| compound | space group | case | theory | remark | total spin magnetic moment of the cell [μB] | largest single-site spin moment (m_max) [μB] |
|---|---|---|---|---|---|---|
| La2MnNiO6 | P21/c | neutral O interstitial, 40-atom cell | r2SCAN+rVV10 | - | 20 | 2.753 |
| ferroelectric NbLiO₃ | - | substitutional Te impurity at the Nb site, 12.5% Te | DFT (PBEsol) | doubtful | 0.407 | 0.060 |
| Al₂ScB₃N₆ | Cm | neutral B vacancy defect (site 2 of 3), 36-atom cell | OFR2 | - | 1 | 0.470 |
| FeCaOSe | Pnma | neutral Ca vacancy defect, 32-atom cell | r2SCAN meta-GGA | - | 0.000 | 3.526 |
| PuSrO₄ | R3̄m | substitutional Ta impurity at the Pu site, 25% Ta | HSE06 hybrid DFT | - | 5 | 2.073 |
| spinel ZnGa2O4 | Fd-3m | Rh substituting for Zn, 12.5% Rh | TASK | - | 2.999 | 2.272 |
| AlNiLa₃S₇ | P6₃ | substitutional Bi impurity at the Ni site, 1 in 4 | r2SCAN meta-GGA | not the ground state | 5 | 1.411 |
| double perovskite La₂MgGeO₆ | - | substitutional Zr impurity at the La site, 1 in 6 | DFT (PBEsol) | doubtful: the cell isn't fully relaxed | 0.938 | 0.264 |
| Co₄B₆O₁₃ | I4̄3m | neutral interstitial Cu, 46-atom cell | r2SCAN+rVV10 | not the ground state | 23 | 2.557 |
| BaH₂SiP₄O₁₄ | P1̄ | substitutional Ge impurity at the P site (site 2 of 2), 1 in 8 | r2SCAN meta-GGA | - | 1 | 0.497 |
| AuCuRb₂Cl₂Br₄ | I4/mmm | substitutional Te impurity at the Br site, 1 in 12 | r2SCAN meta-GGA | - | 1 | 0.474 |
| ZnSnSe₂ | Pmmn | neutral interstitial O, 32-atom cell | rMS-RPBEl | doubtful | 0.444 | 0.038 |
| CrSc₂SbO₈ | Cmmm | substitutional Hf impurity at the Sc site, 1 in 8 | r2SCAN meta-GGA | - | 5 | 1.438 |
| MnLiO₂ | Fddd | neutral O vacancy defect, 32-atom cell | DFT (PBEsol) | - | 0.000 | 3.500 |
| Ga2Al3PAs4 | R3m | neutral As vacancy (site 4 of 4), 70-atom cell | DFT (PBEsol) | - | 1 | 0.163 |
| Ag2TlBiCl6 | R3 | neutral Ag vacancy (site 1 of 2), 30-atom cell | r2SCAN meta-GGA | doubtful: the moment doesn't fit the electron count, so bands are partly filled on this k-mesh | 0.643 | 0.142 |
| SiP₂O₇ | P2₁/c | substitutional In impurity at the Si site, 1 in 4 | r2SCAN meta-GGA | - | 1 | 0.111 |
| LiBC₄N₄ | P4̄3m | substitutional Ge impurity at the B site, 1 in 4 | HSE06 hybrid DFT | - | 1 | 0.117 |
| IrMg₃O₆ | R3̄ | substitutional Pt impurity at the Ir site (site 2 of 2), 1 in 4 | SCAN+rVV10 | not the ground state | 5 | 1.538 |
| ilmenite-type ZnSiO₃ | - | substitutional Ir impurity at the Si site, 1 in 8 | optB86b-vdW | - | 0.999 | 0.588 |
| SrMoO4 | C2/c | Zr substituting for Mo, 1 in 4 | r2SCAN meta-GGA | - | 2 | 0.621 |
| GeBi2Te4 | R-3m | Mo substituting for Bi, 1 in 8 | rVV10 | - | 3 | 2.297 |
| ordered Mg₀.₂₅Zn₀.₇₅Se | I4̄2m | substitutional Ag impurity at the Zn site (site 1 of 2), 1 in 12 | r2SCAN+D3(BJ) | doubtful: the k-mesh, or the interpolation on it, may be too coarse | 0.333 | 0.056 |
| MnSr₂Te₂F₂ | P4̄m2 | substitutional Cu impurity at the Mn site, 1 in 4 | r2SCAN+rVV10 | doubtful: the moment doesn't fit the electron count, so bands are partly filled on this k-mesh | 4.199 | 4.392 |